Crystal	System	Functional	Remark	Result
C_Si defect near the polar-face SiO2/4H-SiC interface	C-face (000-1) 4H-SiC/a-SiO2 interface 2, site 1.3 Å into the SiO2, bonded to 4 O	HISS	one site in one model; includes a wider rearrangement of the stack; involves a charge that breaks a bond of the interface's own; the same calculation in HSE06 missed its lab check	spacing of the (q/q−1) and (q+1/q) charge transition levels, U_eff = ε(q/q−1) − ε(q+1/q), at q = -1 -0.13 eV
an O vacancy near the interface of SiO2 on the polar faces of Al0.25Ga0.75N	4.4 Å into the amorphous SiO2 from interface 1, the metal face, (0001), of Al0.25Ga0.75N against SiO2, at a site bonded to 2 Si	HISS	one site in one model; includes a wider rearrangement of the stack; not converged with the cell's size; the same calculation in HSE06 missed its lab check	spacing of the (q/q−1) and (q+1/q) charge transition levels, U_eff = ε(q/q−1) − ε(q+1/q), at q = +1 0.84 eV